## NbF2Cl2 (P2/c, monoclinic), 4.5 GPa
r²SCAN+rVV10 results
density of states within about 0.2 eV of the Fermi level: 0.902 states/eV per atom